DFT results

## Ce4Pt3AuIn2 (Amm2)
DFT-HSE06 results
density of states N(E) averaged over approximately E_F ± 0.2 eV: 0.803 states/eV per atom

## MgMoF6 (P-31c), -0.8% biaxial strain in the (0001) plane
DFT-PBEsol results
theoretical electronic band gap: 0.0 eV

## InNbP2O8 (C2/m), external pressure of 3 GPa
Hartree-Fock results
theoretical direct band gap: 8.666 eV

## Ti2TaNbCo4Al4 (Cm), biaxially strained by +1.5% in the (001) plane
DFT-r2SCAN results
average volume per atom: 14 A^3/atom

## Nb2MoO8 (Cmm2), biaxially strained by +3% in the (001) plane
DFT-HSE06 results
unit-cell parameter a: 3.871 angstrom
unit-cell parameter b: 21.10 angstrom
cell length c: 3.908 angstrom
ρ_calc: 4.264 g/cm^3
average nearest-neighbour interatomic distance: 1.853 angstrom
minimum first-shell distance around O: 1.694 angstrom

## Ti3Ni2Ga3 (P-62m)
MS1 results
remark: doubtful: it includes the strain energy of another functional's geometry
formation enthalpy: -0.6 eV per atom

## CoPtSi (P4/nmm)
PET-OMat-S (machine-learned potential) results
polycrystalline shear modulus in the Voigt-Reuss-Hill approximation: 63.18 GPa
VRH Young's modulus: 172.2 GPa
elastic constant C11: 298.8 GPa
elastic constant C12: 130.2 GPa
elastic constant C13: 171.5 GPa
elastic constant C33: 369.0 GPa

## CoAu3 (Pm-3m), keeping the CoPt3 lattice
DFT-PBEsol results
remark: doubtful
spin polarisation near the Fermi level: -78.18 %

## ScAg5As (P4/mmm), -1% biaxial strain in the (001) plane
DFT-PBEsol results
average volume per atom: 19 A^3/atom

## AlB4NP4 (R3m)
EV93 results
density of states N(E) averaged over approximately E_F ± 0.2 eV: 0.147 states/eV per atom

## Sr3Zn (P4/mmm), biaxially strained by +1% in the (001) plane
DFT (LDA) results
density of states N(E) averaged over approximately E_F ± 0.2 eV: 0.743 states/eV per atom
average v_F: 4.083 10⁵ m/s
elastic strain energy: 0.769 meV per atom
average in-plane stress (tensile positive): 0.432 GPa

## C2H6N10O2 (P-1), biaxially strained by -2% in the (001) plane
HSE06+D3 results
theoretical electronic band gap: 4.7 eV